First-principles data

We ran r2SCAN+rVV10 on Ba2NiZn (R3m) and found that its magnetic moment is 0.00 μB per atom.
We ran r2SCAN+U on nickel perchlorate (R-3) (remark: the magnetic order is undecided) and found that its magnetic moment is 0.18 μB per atom.
When PbHg7Zn24S32 (Cm) is calculated with HSEsol, the magnetic moment is 0.00 μB per atom.
When ilmenite-type lithium tantalate (R-3) is calculated with hybrid DFT (HSE06), the magnetic moment is 0.00 μB per atom.
When Cu3PSe3S (Cm) is calculated with DFT (r2SCAN), the magnetic moment is 0.00 μB per atom.
We ran DFT (r2SCAN) on Ba5Au2O8 (I4/mmm) and found that its magnetic moment is 0.00 μB per atom.
When K2PbBe2F8 (R-3m) is calculated with r2SCAN+rVV10, the magnetic moment is 0.00 μB per atom.
When GaCrO3 (C2/c) is calculated with DFT (r2SCAN), the magnetic moment is 0.00 μB per atom.
When Ca6Al2O (C2/m) is calculated with r2SCAN+rVV10 (remark: the magnetic order is undecided), the magnetic moment is 0.11 μB per atom.
We ran hybrid DFT (HSE06) on lithium calcium silicate (I-42m) and found that its magnetic moment is 0.00 μB per atom.
When NiAuIn (P63/mmc) is calculated with DFT (r2SCAN), the magnetic moment is 0.00 μB per atom.
When ScCrC2 (Pnma) is calculated with DFT-PBEsol, the magnetic moment is 0.00 μB per atom.
When K2NaAlAs2 (Ibam) is calculated with PBE0, the magnetic moment is 0.00 μB per atom.
We ran r2SCAN+rVV10 on Y10Ge3Bi3 (P-62m) (remark: the magnetic order is undecided) and found that its magnetic moment is 0.07 μB per atom.
When LiRu2B2 (P4/mbm) is calculated with DFT (r2SCAN), the magnetic moment is 0.00 μB per atom.
We ran hybrid DFT (HSE06) on K2ZnGeO4 (Pca21) and found that its magnetic moment is 0.00 μB per atom.
We ran r2SCAN+rVV10 on Ti3P-type Ta3Ge and found that its magnetic moment is 0.00 μB per atom.
When Cu2HgSiTe2Se2 (C2) is calculated with r2SCAN+rVV10, the magnetic moment is 0.00 μB per atom.
When MgIn2Te2S2 (R-3m) is calculated with HSE06+D3, the magnetic moment is 0.00 μB per atom.
We ran DFT (r2SCAN) on Sr4AuCd3 (Pmm2) and found that its magnetic moment is 0.00 μB per atom.
We ran r2SCAN+rVV10 on tetragonal copper cadmium germanium selenide and found that its magnetic moment is 0.00 μB per atom.
When cubic LaAlO3 (Pm-3m) is calculated with hybrid DFT (HSE06), the magnetic moment is 0.00 μB per atom.
When K3GaO3 (C2/m) is calculated with DFT (r2SCAN), the magnetic moment is 0.00 μB per atom.
When Cd3ZnTe4 (P-43m) is calculated with r2SCAN+rVV10, the magnetic moment is 0.00 μB per atom.
We ran DFT (r2SCAN) on Sr3CdS4 (P-43m) and found that its magnetic moment is 0.00 μB per atom.
When W3Ge4 (I4/mmm) is calculated with DFT (r2SCAN), the magnetic moment is 0.00 μB per atom.
We ran DFT (r2SCAN) on Hf5Pb3B (P63/mcm) and found that its magnetic moment is 0.00 μB per atom.
We ran r2SCAN+rVV10 on La6Rh3Pd (P21/m) and found that its magnetic moment is 0.00 μB per atom.
When magnesium thioaluminate (R-3m) is calculated with DFT (r2SCAN), the magnetic moment is 0.00 μB per atom.
When Zr2Se (Pnma) is calculated with DFT (r2SCAN), the magnetic moment is 0.00 μB per atom.
When NaInO (C2/m) is calculated with optB86b-vdW, the magnetic moment is 0.00 μB per atom.
When AgZn2AlSe4 (I-42m) is calculated with DFT (r2SCAN), the magnetic moment is 0.00 μB per atom.